Simulation summary

compound, symmetry, system, functional, surface energy [J/m2]
Pd7Au3, C2/m, (11-2) surface, r2SCAN meta-GGA, 1.36